| Crystal | Symmetry | Case | Functional | a [Å] | Cell length b [Å] | c [Å] | D_calc [g/cm^3] | ⟨dNN⟩ [Å] | Minimum first-shell coordination distance d_min of Pb [Å] |
|---|---|---|---|---|---|---|---|---|---|
| Sn4PbSe5 | C2/m | +1.2% (001) biaxial strain | r²SCAN | 14.36 | 4.330 | 10.39 | 6.356 | 3.011 | 3.068 |